Calculated properties

the second transition state in the aqueous cleavage of the In-As bond of In(OH)2(H2O)-AsH2 (a cluster model of InAs) by HF, 1 further explicit water, etchant at 1 mol/L, a path on which the metal first binds the new group; at this point: 3 H transfers / B3LYP-D4/C-PCM / In-As distance (bond to the leaving group): 2.591 Å / magnitude of the imaginary frequency: 1030 cm-1